Calculated properties

DFT (r2SCAN) gives a (001) slab of monoclinic Ta₃Ge₄Si₂ in C2, no. 5 (20.0 Å film) (remark: doubtful: it includes the strain energy of another functional's geometry) a γ_surf of 2.14 J m-2.

DFT (PBEsol) predicts that a (100) slab of monoclinic Ti₅MoN₆ (titanium molybdenum nitride) in C2/m, no. 12 (13.4 Å film) has a γ_surf of 2.82 J m-2.

PET-OMat-S (machine-learned potential) predicts that a (112̄0) slab of CuPt-ordered Ga₂AsSb (8.5 Å film) has a γ_surf of 0.44 J m-2.

DFT (PBE) predicts that a (0001) slab of hexagonal close-packed lutetium (13.4 Å film) (remark: doubtful: the cell isn't fully relaxed) has a γ_surf of 1.25 J m-2.

PBE+D4 predicts that a (010) slab of monoclinic Cs₂O₆BrCl in Cm, no. 8 (12.8 Å film) (remark: doubtful: it includes the strain energy of another functional's geometry) has a γ_surf of 0.24 J m-2.

MACE-MPA-0 (machine-learned potential) gives the (10-10) surface of WMoGe2 in P-3m1 (5.4 Å film) a γ_surf of 1.35 J m-2.

DFT (PBEsol) predicts that a (100) slab of orthorhombic Ga₅P₂As₃ in Imm2, no. 44 (3.9 Å film) has a γ_surf of 0.61 J m-2.

DFT (PBE) predicts that a (0001) slab of trigonal SrCd₂P₂ (strontium cadmium phosphide) in P3̄m1, no. 164 (22.0 Å film) has a γ_surf of 0.42 J m-2.

PET-MAD-S 1.6 (machine-learned potential) predicts that a (110) slab of tetragonal ZrTiN₂ (zirconium titanium nitride) in P4/mmm, no. 123 (8.9 Å film) has a γ_surf of 1.32 J m-2.

MACE-MPA-0 (machine-learned potential) gives a (100) slab of monoclinic sodium aurate (NaAuO₂) in C2/m, no. 12 (6.0 Å film) a γ_surf of 0.26 J m-2.

Experiment gives CdO (Fm-3m) a mean surface energy of 0.5 J/m² (rough surface enthalpy from heat of dissolution of powder, heat of solution calorimetry). MACE-MPA-0 (machine-learned potential) predicts that a (001) slab of monteponite (cadmium oxide) (11.8 Å film) has a γ_surf of 0.52 J m-2.

SCAN predicts that a (110) slab of tetragonal Li₄SrN₂ (lithium strontium nitride) in I4₁/amd, no. 141 (5.4 Å film) (remark: doubtful: it includes the strain energy of another functional's geometry) has a γ_surf of 1.23 J m-2.